Calculated properties

Within Boltzmann equation in PET-MAD, on a structure that the potential relaxed and DFT didn't, YPO4 [I-42m, #121] (temperature: 600) is found to have an average lattice thermal conductivity at 600 K from the Boltzmann transport equation with a machine-learned potential of 6.01 W/(m·K), a lattice thermal conductivity along the most conductive direction at 600 K from the Boltzmann transport equation with a machine-learned potential of 7.47 W/(m·K), a min. principal κL (600 K, BTE, MLIP) of 5.28 W/(m·K), a lattice thermal conductivity anisotropy ratio κ_max/κ_min at 600 K (BTE, machine-learned potential) of 1.42, a mean phonon thermal conductivity κph at 600 K for isotopically pure material (Boltzmann transport, machine-learned force field) of 6.02 W/(m·K) and a MLIP-BTE average phonon linewidth normalized by frequency at 600 K of 2.4 %.